First-principles data

crystal  space group  functional  formation energy [eV atom⁻¹]
Hf3TiC2Si2  P3m1  r²SCAN+rVV10  -0.9